{"formula": "Y2CoRu3", "sg": "R-3m", "xc": "r2SCAN", "orbital-resolved DOS at EF for Y 4d (eV⁻¹ per Y atom)": 0.24, "orbital-resolved DOS at EF for Co 3d (eV⁻¹ per Co atom)": 0.67, "orbital-resolved DOS at EF for Ru 4d (eV⁻¹ per Ru atom)": 0.84}
{"formula": "La3PtAl3Ge2", "sg": "#189", "xc": "r2SCAN", "orbital-resolved DOS at EF for La 5d (eV⁻¹ per La atom)": 0.65, "orbital-resolved DOS at EF for La 4f (eV⁻¹ per La atom)": 0.091, "orbital-resolved DOS at EF for Pt 5d (eV⁻¹ per Pt atom)": 0.51, "orbital-resolved DOS at EF for Al 3p (eV⁻¹ per Al atom)": 0.38, "orbital-resolved DOS at EF for Ge 4s (eV⁻¹ per Ge atom)": 0.054, "orbital-resolved DOS at EF for Ge 4p (eV⁻¹ per Ge atom)": 0.16}
{"formula": "Er5Ga3", "sg": "#193", "xc": "r2SCAN", "orbital-resolved DOS at EF for Er 5d (eV⁻¹ per Er atom)": 0.85, "orbital-resolved DOS at EF for Ga 4s (eV⁻¹ per Ga atom)": 0.018, "orbital-resolved DOS at EF for Ga 4p (eV⁻¹ per Ga atom)": 0.89}
{"formula": "Y3Zn", "sg": "#71", "xc": "r2SCAN", "orbital-resolved DOS at EF for Y 4d (eV⁻¹ per Y atom)": 1.06, "orbital-resolved DOS at EF for Zn 3d (eV⁻¹ per Zn atom)": 0.018}
{"formula": "Hf2Ni3As3", "sg": "#62", "xc": "r2SCAN", "orbital-resolved DOS at EF for Hf 5d (eV⁻¹ per Hf atom)": 0.54, "orbital-resolved DOS at EF for Ni 3d (eV⁻¹ per Ni atom)": 0.61, "orbital-resolved DOS at EF for As 4s (eV⁻¹ per As atom)": 0.018, "orbital-resolved DOS at EF for As 4p (eV⁻¹ per As atom)": 0.23}
{"formula": "YCoAg", "sg": "Cmcm", "xc": "r2SCAN", "orbital-resolved DOS at EF for Y 4d (eV⁻¹ per Y atom)": 0.65, "orbital-resolved DOS at EF for Co 3d (eV⁻¹ per Co atom)": 0.57, "orbital-resolved DOS at EF for Ag 4d (eV⁻¹ per Ag atom)": 0.028}
{"formula": "Y2ScZrO", "sg": "#123", "xc": "r2SCAN", "orbital-resolved DOS at EF for Y 4d (eV⁻¹ per Y atom)": 0.85, "orbital-resolved DOS at EF for Sc 3d (eV⁻¹ per Sc atom)": 0.90, "orbital-resolved DOS at EF for Zr 4d (eV⁻¹ per Zr atom)": 1.50, "orbital-resolved DOS at EF for O 2p (eV⁻¹ per O atom)": 0.019}
{"formula": "La2PdPt3P4", "sg": "#115", "xc": "r2SCAN", "orbital-resolved DOS at EF for La 5d (eV⁻¹ per La atom)": 0.20, "orbital-resolved DOS at EF for La 4f (eV⁻¹ per La atom)": 0.064, "orbital-resolved DOS at EF for Pd 4d (eV⁻¹ per Pd atom)": 0.29, "orbital-resolved DOS at EF for Pt 5d (eV⁻¹ per Pt atom)": 0.20, "orbital-resolved DOS at EF for P 3p (eV⁻¹ per P atom)": 0.23}
{"formula": "Mn2TaGe", "sg": "#139", "xc": "r2SCAN", "orbital-resolved DOS at EF for Mn 3d (eV⁻¹ per Mn atom)": 0.65, "orbital-resolved DOS at EF for Ta 5d (eV⁻¹ per Ta atom)": 0.55, "orbital-resolved DOS at EF for Ge 4s (eV⁻¹ per Ge atom)": 0.011, "orbital-resolved DOS at EF for Ge 4p (eV⁻¹ per Ge atom)": 0.18}
{"formula": "VMo", "sg": "Imma", "xc": "r2SCAN", "orbital-resolved DOS at EF for V 3d (eV⁻¹ per V atom)": 0.78, "orbital-resolved DOS at EF for Mo 4d (eV⁻¹ per Mo atom)": 0.33}
{"formula": "Sr4PdGa", "sg": "#15", "xc": "r2SCAN", "orbital-resolved DOS at EF for Sr 4d (eV⁻¹ per Sr atom)": 0.46, "orbital-resolved DOS at EF for Pd 4d (eV⁻¹ per Pd atom)": 0.044, "orbital-resolved DOS at EF for Ga 4s (eV⁻¹ per Ga atom)": 0.019, "orbital-resolved DOS at EF for Ga 4p (eV⁻¹ per Ga atom)": 0.81}
{"formula": "LaYRu", "sg": "#107", "xc": "r2SCAN+rVV10", "orbital-resolved DOS at EF for La 5d (eV⁻¹ per La atom)": 0.49, "orbital-resolved DOS at EF for La 4f (eV⁻¹ per La atom)": 0.054, "orbital-resolved DOS at EF for Y 4d (eV⁻¹ per Y atom)": 0.32, "orbital-resolved DOS at EF for Ru 4d (eV⁻¹ per Ru atom)": 0.30}
{"formula": "LaAu11Ga", "sg": "#12", "xc": "r2SCAN", "orbital-resolved DOS at EF for La 5d (eV⁻¹ per La atom)": 0.66, "orbital-resolved DOS at EF for La 4f (eV⁻¹ per La atom)": 0.087, "orbital-resolved DOS at EF for Au 5d (eV⁻¹ per Au atom)": 0.079, "orbital-resolved DOS at EF for Ga 4s (eV⁻¹ per Ga atom)": 0.088, "orbital-resolved DOS at EF for Ga 4p (eV⁻¹ per Ga atom)": 0.38}
{"formula": "ZrTa4Ru5", "sg": "#123", "xc": "r2SCAN", "orbital-resolved DOS at EF for Zr 4d (eV⁻¹ per Zr atom)": 0.90, "orbital-resolved DOS at EF for Ta 5d (eV⁻¹ per Ta atom)": 0.74, "orbital-resolved DOS at EF for Ru 4d (eV⁻¹ per Ru atom)": 0.51}
{"formula": "BaIn6Ge2", "sg": "#123", "xc": "r2SCAN", "orbital-resolved DOS at EF for Ba 5d (eV⁻¹ per Ba atom)": 0.45, "orbital-resolved DOS at EF for In 5s (eV⁻¹ per In atom)": 0.16, "orbital-resolved DOS at EF for In 5p (eV⁻¹ per In atom)": 0.30, "orbital-resolved DOS at EF for Ge 4s (eV⁻¹ per Ge atom)": 0.073, "orbital-resolved DOS at EF for Ge 4p (eV⁻¹ per Ge atom)": 0.41}
{"formula": "Ba4MnPa3O12", "sg": "Im-3m", "xc": "r2SCAN", "orbital-resolved DOS at EF for Ba 5d (eV⁻¹ per Ba atom)": 0.12, "orbital-resolved DOS at EF for Mn 3d (eV⁻¹ per Mn atom)": 0.001, "orbital-resolved DOS at EF for Pa 6d (eV⁻¹ per Pa atom)": 0.004, "orbital-resolved DOS at EF for Pa 5f (eV⁻¹ per Pa atom)": 4.13, "orbital-resolved DOS at EF for O 2p (eV⁻¹ per O atom)": 0.004}
{"formula": "Sr4PtZn3", "sg": "#25", "xc": "r2SCAN", "orbital-resolved DOS at EF for Sr 4d (eV⁻¹ per Sr atom)": 0.75, "orbital-resolved DOS at EF for Pt 5d (eV⁻¹ per Pt atom)": 0.14, "orbital-resolved DOS at EF for Zn 3d (eV⁻¹ per Zn atom)": 0.006}
{"formula": "La4AuAsSe2", "sg": "P2/m", "xc": "r2SCAN+rVV10", "orbital-resolved DOS at EF for La 5d (eV⁻¹ per La atom)": 0.99, "orbital-resolved DOS at EF for La 4f (eV⁻¹ per La atom)": 0.11, "orbital-resolved DOS at EF for Au 5d (eV⁻¹ per Au atom)": 0.046, "orbital-resolved DOS at EF for As 4s (eV⁻¹ per As atom)": 0.003, "orbital-resolved DOS at EF for As 4p (eV⁻¹ per As atom)": 0.080, "orbital-resolved DOS at EF for Se 4p (eV⁻¹ per Se atom)": 0.082}
{"formula": "Y5ZnTe4", "sg": "I4/m", "xc": "r2SCAN+rVV10", "orbital-resolved DOS at EF for Y 4d (eV⁻¹ per Y atom)": 0.49, "orbital-resolved DOS at EF for Zn 3d (eV⁻¹ per Zn atom)": 0.013, "orbital-resolved DOS at EF for Te 5s (eV⁻¹ per Te atom)": 0.005, "orbital-resolved DOS at EF for Te 5p (eV⁻¹ per Te atom)": 0.066}
{"formula": "SrMg6Ag6", "sg": "#71", "xc": "r2SCAN", "orbital-resolved DOS at EF for Sr 4d (eV⁻¹ per Sr atom)": 1.09, "orbital-resolved DOS at EF for Ag 4d (eV⁻¹ per Ag atom)": 0.040}
{"formula": "SrPd2InSi", "sg": "#129", "xc": "r2SCAN", "orbital-resolved DOS at EF for Sr 4d (eV⁻¹ per Sr atom)": 0.54, "orbital-resolved DOS at EF for Pd 4d (eV⁻¹ per Pd atom)": 0.27, "orbital-resolved DOS at EF for In 5s (eV⁻¹ per In atom)": 0.053, "orbital-resolved DOS at EF for In 5p (eV⁻¹ per In atom)": 0.72, "orbital-resolved DOS at EF for Si 3p (eV⁻¹ per Si atom)": 0.60}
{"formula": "RuAg2Zn5", "sg": "#139", "xc": "r2SCAN", "orbital-resolved DOS at EF for Ru 4d (eV⁻¹ per Ru atom)": 1.00, "orbital-resolved DOS at EF for Ag 4d (eV⁻¹ per Ag atom)": 0.042, "orbital-resolved DOS at EF for Zn 3d (eV⁻¹ per Zn atom)": 0.008}
{"formula": "Hf3Pt5", "sg": "P4/mmm", "xc": "r2SCAN", "orbital-resolved DOS at EF for Hf 5d (eV⁻¹ per Hf atom)": 0.45, "orbital-resolved DOS at EF for Pt 5d (eV⁻¹ per Pt atom)": 0.15}
{"formula": "Sc4IrPt2", "sg": "#166", "xc": "r2SCAN", "orbital-resolved DOS at EF for Sc 3d (eV⁻¹ per Sc atom)": 0.33, "orbital-resolved DOS at EF for Ir 5d (eV⁻¹ per Ir atom)": 0.071, "orbital-resolved DOS at EF for Pt 5d (eV⁻¹ per Pt atom)": 0.060}
{"formula": "BaLaCo4As4", "sg": "#123", "xc": "r2SCAN", "orbital-resolved DOS at EF for Ba 5d (eV⁻¹ per Ba atom)": 0.40, "orbital-resolved DOS at EF for La 5d (eV⁻¹ per La atom)": 0.34, "orbital-resolved DOS at EF for La 4f (eV⁻¹ per La atom)": 0.10, "orbital-resolved DOS at EF for Co 3d (eV⁻¹ per Co atom)": 0.74, "orbital-resolved DOS at EF for As 4s (eV⁻¹ per As atom)": 0.036, "orbital-resolved DOS at EF for As 4p (eV⁻¹ per As atom)": 0.31}
{"formula": "NiRuIr4", "sg": "#47", "xc": "r2SCAN", "orbital-resolved DOS at EF for Ni 3d (eV⁻¹ per Ni atom)": 1.07, "orbital-resolved DOS at EF for Ru 4d (eV⁻¹ per Ru atom)": 0.97, "orbital-resolved DOS at EF for Ir 5d (eV⁻¹ per Ir atom)": 0.89}
{"formula": "SrCuAl2Si", "sg": "#107", "xc": "r2SCAN", "orbital-resolved DOS at EF for Sr 4d (eV⁻¹ per Sr atom)": 0.32, "orbital-resolved DOS at EF for Cu 3d (eV⁻¹ per Cu atom)": 0.063, "orbital-resolved DOS at EF for Al 3p (eV⁻¹ per Al atom)": 0.24, "orbital-resolved DOS at EF for Si 3p (eV⁻¹ per Si atom)": 0.14}
{"formula": "Ca2Ni3Ga5", "sg": "#72", "xc": "r2SCAN", "orbital-resolved DOS at EF for Ca 3d (eV⁻¹ per Ca atom)": 0.33, "orbital-resolved DOS at EF for Ni 3d (eV⁻¹ per Ni atom)": 0.47, "orbital-resolved DOS at EF for Ga 4s (eV⁻¹ per Ga atom)": 0.043, "orbital-resolved DOS at EF for Ga 4p (eV⁻¹ per Ga atom)": 0.35}
{"formula": "Ba4ZnNb3O12", "sg": "Im-3m", "xc": "r2SCAN", "orbital-resolved DOS at EF for Ba 5d (eV⁻¹ per Ba atom)": 0.045, "orbital-resolved DOS at EF for Zn 3d (eV⁻¹ per Zn atom)": 0.007, "orbital-resolved DOS at EF for Nb 4d (eV⁻¹ per Nb atom)": 1.22, "orbital-resolved DOS at EF for O 2p (eV⁻¹ per O atom)": 0.083}
{"formula": "Sr3Bi5", "sg": "#43", "xc": "r2SCAN+rVV10", "orbital-resolved DOS at EF for Sr 4d (eV⁻¹ per Sr atom)": 0.26, "orbital-resolved DOS at EF for Bi 6s (eV⁻¹ per Bi atom)": 0.052, "orbital-resolved DOS at EF for Bi 6p (eV⁻¹ per Bi atom)": 0.55}
{"formula": "Sc3Zn2Al3", "sg": "#63", "xc": "r2SCAN", "orbital-resolved DOS at EF for Sc 3d (eV⁻¹ per Sc atom)": 0.96, "orbital-resolved DOS at EF for Zn 3d (eV⁻¹ per Zn atom)": 0.017, "orbital-resolved DOS at EF for Al 3p (eV⁻¹ per Al atom)": 0.25}
{"formula": "La3Rh7Zn2", "sg": "#166", "xc": "r2SCAN", "orbital-resolved DOS at EF for La 5d (eV⁻¹ per La atom)": 0.26, "orbital-resolved DOS at EF for La 4f (eV⁻¹ per La atom)": 0.047, "orbital-resolved DOS at EF for Rh 4d (eV⁻¹ per Rh atom)": 0.53, "orbital-resolved DOS at EF for Zn 3d (eV⁻¹ per Zn atom)": 0.014}